Computed values

hexagonal gallium(III) nitride, gallium vacancy (VGa), charge -2, spin 1/2, about Cs symmetry, nucleus: Ga with 4 N at 1.92 to 1.96 Å, 1.92 Å from the atom with the most spin, mean of 2 alike | DD-PBE0 on HSE06 geometries | ⁶⁹Ga nuclear quadrupole coupling eQV_zz/h: 14.0 MHz | spin density integrated over the atom's Voronoi cell: -0.004 electrons